According to r²SCAN, the (1 2 0) surface plane of orthorhombic Pt5Si3 (Pbam, #55) (remark: perhaps lowered by a distortion) has a surface energy of 1.25 J/m².
At the r²SCAN level, the (10-10) surface plane of hexagonal Sn3V2Ti3 (P63/mcm, #193) shows a surface energy of 1.56 J/m².
According to r²SCAN+rVV10, the (1 0 2) surface plane of tetragonal SnBe6Te8 (P-42m, #111) (remark: may be polar) has a surface energy of 0.58 J/m².
According to r²SCAN, the (10-11) surface plane of hexagonal NbTaC2 (P63/mmc, #194) has a surface energy of 2.67 J/m².
At the r²SCAN+rVV10 level, the (10-10) surface of NiPtS2Br2 (P-3m1) shows a surface energy of 0.83 J/m².
According to r²SCAN, the (1 1 -1) surface plane of monoclinic BaSeF (C2/m, #12) has a surface energy of 0.19 J/m².
At the GGA-PBEsol level, the (10-11) surface plane of trigonal lithium calcium orthophosphate (LiCaPO4) (P31c, #159) (terminated at a different atomic plane) (remark: may be polar) shows a surface energy of 0.82 J/m².
According to r²SCAN+rVV10, the (1 2 3) surface plane of tetragonal CdMgI4 (I-4, #82) has a surface energy of 0.26 J/m².